DFT results

DFT-HSE06 gives the (102) surface of Ge3Ru2 (#116) (terminated by a half-occupied layer of Ge over Ge and Ge, from the bulk band edges) an ionisation energy of 4.28 eV.